[derived from G0W0 with the Bethe-Salpeter equation (from r²SCAN)] dirubidium peroxide in Immm, no. 71: calculated absolute deviation of the optical gap from 3.9 eV = 0.41 eV
[derived from G0W0 with the Bethe-Salpeter equation (from r²SCAN)] K2VO2(AsO4) in P1: calculated absolute deviation of the optical gap from 3.9 eV = 0.64 eV
[derived from G0W0 with the Bethe-Salpeter equation (from r²SCAN)] KLaTi₂O₆ in P4/mmm, no. 123: calculated absolute deviation of the optical gap from 3.9 eV = 0.62 eV
[derived from G0W0 with the Bethe-Salpeter equation (from r²SCAN)] Rb₄OBr₂ in I4/mmm, no. 139: calculated absolute deviation of the optical gap from 3.9 eV = 2.03 eV
[derived from G0W0 with the Bethe-Salpeter equation (from r²SCAN)] potassium vanadium trioxide in P2₁, no. 4: calculated absolute deviation of the optical gap from 3.9 eV = 0.64 eV